DFT results

* a-InGaZnO₄ (6.9 OH/nm²), surface O atom (bonded to Ga and Zn, and to Sn of the adsorbate; 0.8 Å below the adsorbate-free surface's top heavy atom) beside the adsorbed product of the step O-SnBr3* + H2O → O-SnBr2(OH)* + HBr (earlier: SnBr4 binds at O-H and loses Br as HBr), coverage 0.86 per nm²: HSE06 ΔSCF on r2SCAN+rVV10 geometries (remark: its lab check passed, but had no case like this; one small patch, and a learned potential made the glass; the surface is metastable, as it has a lower form; the product may have lower forms) O 1s binding energy (referenced to the vacuum level of the adsorbate-free surface, calibrated to one measured line) 535.33 eV, O 1s chemical shift referenced to the substrate's own O 1s line 0.79 eV